First-principles data

1. melt-quenched amorphous InGaZnO$_{4}$ (quench rate 270 K/ps), O atom (neighbours Ga at 1.80 Å (which has 4 O), Zn at 1.94 Å (4 O), In at 2.12 Å (5 O)), melt-quench model no. 2, without defects, 1 eV smearing, energy calibration from the experimental ZnO peak position: LAK with a full core hole on r²SCAN geometries (remark: such values missed their lab check; a learned potential made the glass) O K-edge absorption onset at a cross section of 0.25 Mb 531.74 eV, O K-edge absorption centroid position in the 528–548 eV window 538.60 eV, energy position of peak 1 of 4 in the O K-edge X-ray absorption near-edge structure 534.1 eV, O K-edge absorption peak energy (2nd of 4 peaks) 537.5 eV, O K-edge photoabsorption peak location (no. 3 of 4) 541.9 eV, photon energy of the 4th of 4 absorption maxima at the oxygen K edge 543.8 eV
2. filled β-Mn-type Mo$_{3}$Pt$_{2}$N, r2SCAN-optimized geometry: HSE06 + Boltzmann transport with a constant mean free path (remark: the same calculation in r2SCAN missed its lab check) ordinary Hall coefficient R$_{0}$ in the weak-field limit at 295 K (negative for electron-like carriers) 18.0 ×10⁻¹⁰ m³/C
3. hydroxylated anatase TiO$_{2}$(001) with 4.7 terminal OH/nm², reaction (O)2TiCl2* + H2O → (O)2TiCl(OH)* + HCl (co-reactant's ligand exchange; following O-H* + TiCl4 → O-TiCl3* + HCl and then O-H* + O-TiCl3* → (O)2TiCl2* + HCl; the grafted Ti is bonded to two O of the surface), lateral cell area of 1.28 nm²: transition-state theory on ωB97M-V//r²SCAN+rVV10 (remark: r2SCAN+rVV10 missed its lab check on barriers; the products lie above the transition state) log10 k (s⁻¹) for barrier crossing from the adsorbed state, 300 °C 7.1, log10 k (s⁻¹) for barrier crossing from the adsorbed state, 400 °C 7.9
4. Ga$_{2}$O$_{3}$ in the amorphous phase, O atom (bonded to 3 Ga; 3.21 Å from the defect) at interstitial H (charge -1; as a hydroxyl; nearest metals Ga at 2.6 Å, Ga at 2.6 Å, Ga at 2.8 Å, Ga at 2.8 Å and Ga at 2.9 Å): HSE06 on r²SCAN geometries (remark: such values missed their lab check; a learned potential made the glass; metals trap two of the electrons, and in HSE06 such forms are almost never as stable as charge +1) C_Q(¹⁷O) 6.89 MHz
5. ferroelectric orthorhombic HfO$_{2}$, C dopant on an O site ($\mathrm{C_{O}}$), minimum-energy configuration at every charge state: DFT-HSE06 (remark: the supercell may bias an open shell's anisotropy; not checked against measurements) lowest principal value of the defect elastic dipole, q = -1, Fermi energy at the valence-band maximum (expansion positive) 3.2 eV, intermediate principal component of the defect elastic dipole in charge state -1, Fermi energy at the valence-band maximum, positive for a defect that expands the host 7.8 eV, highest principal component of the elastic dipole tensor, P$_{max}$ (charge state -1, Fermi level at the valence band maximum, positive for expansion of the host) 10.9 eV
6. gallium arsenide GaAs [F$\bar{4}$3m, No. 216], arsenic recoil atom, E$_{PKA}$ = 15.7 eV, one run, T = 0 K, 144 atoms, CN = 4 (Ga), initial velocity along [0.17 -1 0.01], 48° off the PKA→bonded neighbor vector, impact parameter b = 1.6 Å to Ga 4.4 Å ahead: r²SCAN molecular dynamics excess potential energy over the defect-free crystal at t = 59.62 fs 9.65 eV, excess potential energy over the defect-free crystal at t = 91.76 fs 11.38 eV, excess potential energy over the defect-free crystal at t = 133.45 fs 11.94 eV, excess potential energy over the defect-free crystal at t = 200.95 fs 12.20 eV, excess potential energy over the defect-free crystal at t = 305.5 fs 11.49 eV, excess potential energy over the defect-free crystal at t = 455.5 fs 10.92 eV
7. tetragonal (P42/nmc) Hf0.5Zr0.5O2 with Sr on 3.12% of the cation sites and compensating vacancies on 1.56% of the O sites, clamped to the polar phase's (001) plane at 0% biaxial strain, in its own lowest orientation, one quasi-random Zr16Hf15SrO63 cell: r²SCAN+rVV10 (remark: the tetragonal cell is distorted, and is tetragonal only on average) average effective coordination number of O 3.3, mean bond distance of O to its bonded neighbours 2.138 angstrom
8. (110) surface of molybdenum with a 2×1 superstructure of oxygen in threefold hollows at half-monolayer coverage, surface Mo atom (bonded to O and 10 Mo, and to N of the adsorbate; 1.0 Å below the adsorbate-free surface's top heavy atom) beside intact adsorbed HNMe2, coverage 0.89 × 10¹⁴ cm⁻²: r²SCAN on r²SCAN+rVV10 geometries ground-state QTAIM charge of Mo 0.56 e, Mo Bader charge (core-hole state, incl. hole charge) 0.12 e
9. InAs (F-43m) with Y on 6.25% of the In sites (1.1×10²¹ cm⁻³), periodic array of neutral dopants, at the undoped r2SCAN+rVV10 lattice, no spin-orbit coupling: TASK on r²SCAN geometries (remark: not checked against measurements) valence-band shift ΔE$_{v}$ relative to the undoped crystal, aligned at the host cores -0.130 eV, remaining spectral weight at the top of the valence band 94 %, fraction of the valence band edge state on yttrium 3.9 %, E$_{C}$(doped) − E$_{C}$(undoped) with the host cores aligned 0.224 eV, spectral weight retained by the conduction band edge 88 %, CBM weight on Y 1.1 %
10. gas-phase reaction ZrCpCl3 → ZrCpCl2 + Cl: a collision-limit estimate on ωB97M(2)//PBE0-D3(BJ) with Lindemann falloff (remark: not checked against measurements) common logarithm of an upper bound to k in s⁻¹ at 300 °C, N$_{2}$ bath gas at 100 Pa -25.3
11. Si(110):H with one H on every top-layer Si atom, plus 9.6 adsorbed H per nm², removal of one surface atom as SiH4(g), A = 1.25 nm² per surface cell: HSE06//r²SCAN+rVV10 (remark: not checked against measurements; a rebuilt layer, which a real surface needn't reach; an upper bound) removal energy of the most easily removed site found, with surface species providing any ligands 0.47 eV
12. IrSi [Pnma], antisite disorder, long-range order parameter 0.76, where 1 is ordered and 0 random: DFT-PBEsol (remark: the lattice partly rebuilt itself on relaxing; a cell changed shape, which a film might not allow) minimum interatomic distance r$_{min}$ for Ir-Ir pairs 2.47 angstrom, d$_{min}$(Ir–Si) 2.26 angstrom, minimum interatomic distance r$_{min}$ for Si-Si pairs 2.31 angstrom
13. a-InGaO (In:Ga = 1:2), O atom (bonded to 2 In and 1 Ga; to 2 In and 2 Ga without the defect; 3.52 Å from the defect) at an O vacancy holding one H (charge -1; as H on metal; the missing O was bonded to 4 In; nearest metals In at 2.0 Å, In at 2.1 Å, In at 2.2 Å, In at 2.8 Å and Ga at 3.3 Å): DFT-r2SCAN (remark: such values missed their lab check; a learned potential made the glass; metals trap two of the electrons, and in HSE06 such forms are almost never as stable as charge +1) C_Q(¹⁷O) 5.01 MHz, asymmetry parameter η of the electric field gradient tensor 0.46
14. methylated amorphous SiO$_{2}$ with 2.8 Si-CH$_{3}$/nm² and 1.4 OH/nm² (model of SiOCH), 1,3-diisopropylimidazol-2-ylidene adsorbed, supercell area 1.45 nm², p$_{gas}$ = 10 Pa: transition-state theory on r²SCAN+rVV10 (remark: not checked against measurements; one patch of a glass that a learned potential made; the slab may have a lower form) log10 of the equilibrium fractional coverage by the intact molecule at 250 °C, ignoring reactions -6.6
15. anion dissociation (MoCl(CO)4⁻ → Mo(CO)4 + Cl⁻, gas phase): ωB97M-V//ωB97X-D3(BJ) (remark: not checked against measurements) D(0 K) 2.92 eV
16. the gas-phase dissociation CoCl2(NMe3) → CoCl(NMe3) + Cl: B2GP-PLYP-D3(BJ)//ωB97X-D3(BJ) (remark: not checked against measurements; spin-contaminated) BDE(0 K) 3.53 eV